Calculated properties

| formula | theory | remark | result |
|---|---|---|---|
| monolayer WSe2 on Ni(100) | r2SCAN+rVV10 with HSE06 band edges | this method failed a lab check: a barrier's change between two contacts, against spectra | Schottky barrier Φn 0.846 eV; Schottky barrier Φp 0.903 eV |
| Fm-3m ScSb(100) on P63/mmc Ru(10-10) | r2SCAN+rVV10 | - | separation work 3.08 J/m²; shortest nearest-neighbour distance across the interface 2.54 Å; contact potential difference Φ(film) − Φ(substrate) -0.568 eV |
| Os (0001) on top of Sc₂O₃ (110) | r2SCAN+rVV10 with HSE06 band edges | - | Schottky barrier Φn 2.29 eV |
| interface of InₓGa₁₋ₓP (x = 0.5) with In₀.₅Al₀.₅As₀.₆₂₅P₀.₃₇₅, pseudomorphic on GaAs(001) | HSE06 + spin-orbit coupling | - | conduction-band edge of the second layer above that of the first layer 0.0942 eV; valence-band edge of the first layer above that of the second layer -0.166 eV; calculated bandgap of the first layer 1.94 eV; calculated bandgap of the second layer 1.87 eV |
| P6₃/mmc Zn (0001) deposited on R3̄m Sr₃P₂O₈ (0001) | r2SCAN+rVV10 with HSE06 band edges | this method failed a lab check: a barrier's change between two metals on one substrate | Schottky barrier Φn 4.19 eV; Schottky barrier Φp 3.34 eV |
| P63cm GdInO3(10-10) on P42/mnm TiO2(110) | r2SCAN+rVV10 with HSE06 band edges | 4f levels left out | valence-band edge of the film above that of the substrate -0.245 eV; conduction-band edge of the film above that of the substrate -0.0793 eV |
| Tl (0001) on top of Si-terminated La₂SiO₅ (010) | r2SCAN+rVV10 | this method failed a lab check: a work of adhesion's change between two substrates | ideal work of separation (W_sep) 0.470 J/m²; interfacial work of adhesion (bounded above by 2γ of the metal) 0.469 J/m²; contact angle (CA) 90.0 degrees |
| PtTeS/MoSeS heterobilayer | r2SCAN+rVV10 with HSE06 band edges | - | conduction-band edge of the top layer above that of the bottom layer -0.838 eV |
| Fddd TiSi₂ (111) on an I4/mmm Sr₂TiO₄ (001) substrate | r2SCAN+rVV10 | this method failed a lab check: work of separation | separation work 1.18 J/m² |
| Pmn2₁ Cu₂MgSiS₄ (010) with a F4̄3m InAs (110) overlayer | r2SCAN+rVV10 with HSE06 band edges | - | valence-band edge of the film above that of the substrate 0.736 eV; conduction-band edge of the film above that of the substrate -2.08 eV |
| C2/c NdNbO₄ (221̄) on a R3̄m YOF (0001) substrate | r2SCAN+rVV10 | - | separation work 1.43 J/m²; shortest nearest-neighbour distance across the interface 2.08 Å; interface dipole 0.578 eV |
| Pa3̄ PtP₂ (100) with a Fdd2 Sr₃P₄ (110) overlayer | r2SCAN+rVV10 with HSE06 band edges | - | valence-band edge of the film above that of the substrate 0.00193 eV; conduction-band edge of the film above that of the substrate -0.255 eV |
| Fm3̄m BaO (100) on a Pmc2₁ AlInN₂ (010) [wurtzite (10-10)] substrate, lattice match 2 | r2SCAN+rVV10 | - | separation work 1.08 J/m²; shortest nearest-neighbour distance across the interface 2.17 Å; interface dipole -2.51 eV |
| P3̄m1 MgI₂ (011̄1) on a R3̄m NaErS₂ (101̄4) substrate, lattice match 2 | r2SCAN+rVV10 | - | separation work 0.551 J/m²; shortest nearest-neighbour distance across the interface 2.53 Å; interface dipole 0.933 eV |
| Pm3̄m NbIr₃ (100) deposited on P6₃mc InN (101̄0) | r2SCAN+rVV10 with HSE06 band edges | this method failed a lab check: a barrier's change between two metals on one substrate | Schottky barrier Φn -0.719 eV; Schottky barrier Φp 1.40 eV |
| Fm3̄m Ag (111) on a Pbcn CaNb₂O₆ (010) substrate, lattice match 2 | r2SCAN+rVV10 | - | shortest nearest-neighbour distance across the interface 2.29 Å; interface dipole -0.166 eV |